Simulation summary

According to HISS, the V_O-Ca_Hf complex in baddeleyite-type hafnium(IV) oxide (3-fold Hf-coordinated O site, mean distance 2.08 Å, total magnetic moment 1 μB for q = -1 and 0 μB for q = -2, metastable configuration for q = -2) has a mass-weighted displacement ΔQ between the charge states (-1/-2) of 2.72 amu^½ Å and a largest displacement of an atom between the charge states (-1/-2) of 0.14 Å.

At the transition-state theory with Eckart tunneling on ωB97M-V//ωB97X-D3(BJ) level, the gas-phase protolysis TaFI4 + HF → TaF2I3 + HI (remark: this method missed its lab check on rates) shows a log10 of the reaction probability per collision (100 °C, high-pressure limit) of -4.1, a log10 of the reaction probability per collision (200 °C, high-pressure limit) of -4.1, a log10 of the reaction probability per collision (300 °C, high-pressure limit) of -4.0 and a log10 of the reaction probability per collision (400 °C, high-pressure limit) of -3.9.

At the ωB97X-D3(BJ) level, the metathesis reaction SiBr4 + SiH2I2 → SiBr3I + SiH2BrI in the gas phase shows a reaction entropy at 298 K and 1 bar of 17.0 J/(mol K) and a zero-point contribution to the reaction enthalpy of 0.2 kJ/mol.

According to PBE0-D3(BJ)//ωB97X-D3(BJ), the protonolysis reaction GeCl3OH(g) + H2O(g) → GeCl2(OH)2(g) + HCl(g) (remark: the same calculation in ωB97M-V missed its lab check on activation energies) has an activation enthalpy at 298 K (from separated reactants, singlet path) of 60.9 kJ/mol.

According to PBEsol on r²SCAN geometries, dissolved Pd in TaC (Fm-3m) (rich limits set by the pure elements or spontaneous vacancies, ignoring other compounds) (remark: the same calculation in r2SCAN missed its lab check) has an equilibrium activation energy of diffusion by C vacancies, from its most stable site (Ta-rich) of 3.08 eV and an equilibrium activation energy of diffusion by C vacancies, from its most stable site (C-rich) of 3.99 eV.

According to rev-vdW-DF2, TiSi(210) (Si/Ti termination) with one Ti atom 0.4 Å below the surface replaced by Si (a > c > b) has a height of Si above the clean surface's top atoms of -0.58 Å, a displacement of Si from the lattice site of 0.51 Å, a distance from Si to the nearest Si of 2.40 Å, a distance from Si to the nearest Ti of 2.75 Å, a Bader charge of Si of -0.21 e and a largest displacement of a host atom of 0.23 Å.

At the r²SCAN level, a Ga atom (bonded to 4 O; 3.87 Å from the defect) at interstitial H (charge +1; as a hydroxyl; nearest metals Ga at 2.3 Å, Ga at 2.6 Å, Ga at 2.7 Å, Ga at 2.7 Å and Ga at 2.9 Å) in non-crystalline Ga2O3 (remark: not checked against measurements; a learned potential made the glass; without the cell's charged background, about 0.2 eV higher per unit of positive charge; with the core hole its sign may differ) shows an initial-state Ga 1s binding-energy shift (relative to its element's mean in the defect-free film) of 0.23 eV and an initial-state Ga 1s binding-energy shift (relative to the same atom without the defect) of 0.06 eV.

At the PBEsol ΔSCF on r²SCAN+rVV10 geometries level, an N atom (in C4H13N2OTi; bonded to 2 C and Ti, and to Ga of the surface) of the adsorbed product of the step O-Ti(NMe2)3* + H2O → O-Ti(NMe2)2(OH)* + HNMe2 (earlier: Ti(NMe2)4 binds at O-H and loses NMe2 as HNMe2) on a-InGaZnO4 functionalized with OH at 6.9 groups/nm² (adsorbate coverage of 0.86 per nm²) (remark: its lab check passed, but had no case like this; one small patch, and a learned potential made the glass; the surface is metastable, as it has a lower form; the product may have lower forms) shows a core-level N 1s binding energy (from the vacuum level of the adsorbate-free surface, calibrated to one measured line) of 403.36 eV.

According to GGA-PBEsol, the band of the symmetric C-H stretch of CH3 bonded to N (2 modes per cell) at the reacting site after the step Si-H* + Hf(NEtMe)4 → Si-Hf(NEtMe)3* + HNEtMe on H:Si0.5Ge0.5(100)-2×1 with both atoms of every dimer singly H-terminated (cell area 1.2 nm²) (remark: one random arrangement of the alloy; the product may have lower forms) has a harmonic wavenumber (intensity-weighted mean) of 2851 cm-1.

At the transition-state theory on r²SCAN+rVV10 level, the reaction Si-N + HBr → Si-Br + H-N of one molecule with one Si-N bond in silicon-rich hydrogenated amorphous silicon nitride (SiN:H) with 13% H (modelled as Si52N56H16) (at one 1.75 Å bond picked as typical, with the attacked Si bonded to 1 H and 3 N, and the leaving N to 3 Si at angles of 108° and 133° to the bond) (remark: not checked against measurements; the glass is a bond-switching model; the highest of 2 saddles; no tunnelling or back reaction) shows a log10 of the prefactor in s⁻¹ (including the zero-point term, 900 °C) of 13.4.

At the rev-vdW-DF2 level, Ir_Ti in Ti5Si3(0001) (Si/Ti-terminated, site depth 0.2 Å) (remark: this method missed its lab check on pure metals) shows a substitution energy (Ir taken from solid Ir, Ti returned to solid Ti) of -0.64 eV and a segregation energy (from the like site 5.1 Å deep, negative if this site is favored) of -1.04 eV.

At the DD-PBE0 + transition-state theory with r²SCAN prefactors level, H interstitial in amorphous In-Ga-Zn-O (In:Ga:Zn = 1:2:1) (independent structural model 5 with 171 atoms) (remark: a learned potential made the glass; the activation energy is too high, to judge by measurements; the highest saddle's energy is only estimated) shows a log10 of the diffusivity's Arrhenius prefactor in cm²/s (charge +1, 100 to 400 °C) of -1.5.

According to rev-vdW-DF2//r²SCAN+rVV10, the reaction Cd* + 2 F* + 2 pyridine(g) → Cd vacancy + CdF2(py)2(g) (py = pyridine) at a top Cd atom (originally bonded to 7 F) on (111) surface of CdF2 (1.50 nm² surface cell) (remark: not checked against measurements) has an overall reaction energy per atom removed of 2.13 eV.

At the transition-state theory on r²SCAN+rVV10 level, Ni adatom at a close-packed Pt(100) step (remark: this method missed its lab check on barriers) shows a rate per path of hopping along the step's foot (25 °C) of 42 s⁻¹, a rate per path of hopping along the step's foot (100 °C) of 7100 s⁻¹, a rate per path of hopping along the step's foot (250 °C) of 2.4e+06 s⁻¹ and a rate per path of hopping along the step's foot (400 °C) of 6.2e+07 s⁻¹.

According to RPBE//rev-vdW-DF2, the reaction Co(iPr-amd)2* → Co(CH3CH(CH3)NC(CH3)NC(CH3)CH3)(iPr-amd)* + H* on Co/Si-terminated CoSi(100) precovered with 14.1 Si per nm² (1.56 nm² cell, iPr-amd: N,N'-diisopropylacetamidinate) (remark: the surface itself rearranges; DFT didn't follow the whole path; may be bound too weakly, as this method favours another spin; it binds differently on the clean surface) has an energy of the transition state less that on the clean surface, both relative to the gas of 2.04 eV.

At the HSE level, N substituting for O, with F added, near the a-Al2O3/a-InGaZnO4 interface (depth in a-InGaZnO4 = 6.5 Å, relative to interface 1) (remark: one site in one model; its depth differs with its charge; this method missed its lab check) shows an isotropic N-14 hyperfine coupling of the atom with the most spin (charge state +5) of 132.7 MHz.

At the r²SCAN with half a core hole level, an O atom (neighbours Ga at 1.81 Å (which has 4 O), Ga at 1.87 Å (4 O), In at 2.20 Å (6 O)) in amorphous In-Ga-O with In:Ga = 1:2 (pristine, quenched model 6, 1 eV broadening, energies calibrated against the measured ZnO peak) (remark: not checked against measurements; a learned potential made the glass) shows a peak cross-section of the O K-edge absorption (the only peak) of 1.37 Mb.

According to TASK, V_O near the SiO2/Al0.25Ga0.75N interface on the polar faces of Al0.25Ga0.75N (1.4 Å into amorphous SiO2 from interface 2 (N face, (000-1), of Al0.25Ga0.75N), site bonded to 2 Si) (remark: one site in one model; not converged with the cell's size; the same calculation in HSE06 missed its lab check) has an effective correlation energy U (charge +1) of -1.29 eV.

According to RPBE, Mn diffusion along the Σ7 (111) twist grain boundary in fcc Cu (remark: the same calculation in r2SCAN missed its lab check) has an activation energy including any defect formation (along [3-2-1]) of 1.24 eV, an activation energy including any defect formation (along [14-5]) of 1.24 eV, an activation energy in the easiest direction minus the bulk's of -0.41 eV and an activation energy in the easiest direction minus the bulk's, plus the segregation energy of -0.43 eV.

According to dielectric-dependent r²SCAN hybrid on r²SCAN geometries, Si-site Mo impurity at the basal 30° Shockley partial dislocation with C core in hexagonal carborundum (#186) (4H polytype, Burgers vector 1/3⟨1-100⟩, line along ⟨11-20⟩, glide plane (0001), core structure: glide set, with its core atoms paired along the line, one defect per 12.3 Å of line) (remark: the same calculation in r2SCAN missed its lab check in Si) has a binding energy to the dislocation (positive if they attract, charge 0) of 0.97 eV.

According to r²SCAN+rVV10, the reaction GaH* + F* + H2(g) → GaH2* + HF(g) at a top Ga atom (originally bonded to 5 F) on fivefold site on the (01-12) surface of GaF3 (2.01 nm² surface cell) (remark: not checked against measurements; a state may be metastable) has a reaction energy of the ligand's uptake of 1.41 eV.

According to DD-PBE0 on HSE06 geometries, Ru_Ti in tetragonal strontium titanium trioxide (Q = 0, S = 1, ~C1) (remark: some of the distortion may be the host's own) has a net spin on all the O atoms of 0.57 electrons, a net spin on all the Ru atoms of 1.41 electrons, a net spin on all the Sr atoms of 0.01 electrons and a net spin on all the Ti atoms of 0.02 electrons.

At the r²SCAN level, an In atom (bonded to 5 O and 1 H; to 5 O without the defect; 1.90 Å from the defect) at an O vacancy holding one H (charge +1; as H on metal; the missing O was bonded to 4 In; nearest metals In at 1.9 Å, In at 2.2 Å, In at 2.2 Å, In at 2.7 Å and In at 3.4 Å) in non-crystalline In2O3 (remark: such values missed their lab check, which had only other elements; a learned potential made the glass) shows a quadrupole coupling C_Q of ¹¹⁵In of -171 MHz and a field-gradient asymmetry η of 0.59.

At the HSE level, a Hf atom (bonded to 1 H at 1.90 Å and 5 O at 2.04 to 2.16 Å; bonded to the added H; 1.5 Å into the amorphous HfO2 from the interface) at an O vacancy with added H (charge +1; 0.5 Å into the amorphous HfO2 from the interface) in a stack of HfO2 on Al2O3 (both amorphous) (remark: one small model of the interface; includes a wider rearrangement of the stack; atoms move off their sites) shows an intrinsic-atomic-orbital (IAO) charge of Hf (ground state) of 1.48 e.